Calculated properties

[r2SCAN+rVV10] clean TiN (100) facet, reaction H2 → H* + H* (with one H going to the surface's N), lateral cell area: 1.16 nm²: d_TS(H–N) of the bond formed in the reaction = 1.24 Å, transition-state distance of the cleaved H-H bond = 1.15 Å, TS imaginary frequency (lower bound) = 1107 cm^-1
[r2SCAN+rVV10] hydroxylated α-Al2O3(0001), with 15.3 bridging OH per nm², reaction O-H* + O-SiH2(NHtBu)* → (O)2SiH2* + tBuNH2 (later ligand exchange; following O-H* + SiH2(NHtBu)2 → O-SiH2(NHtBu)* + tBuNH2; the grafted Si is bonded to one O of the surface), 1.37 nm² cell: d(H–N) at the TS (bond formed) = 1.42 Å, d(Si–O) at the TS (bond formed) = 1.98 Å, R(O-H) in the transition-state geometry, bond broken = 1.15 Å, R(Si-N) in the transition-state geometry, bond broken = 1.92 Å, lower bound on ν_imag at the transition state = 645 cm^-1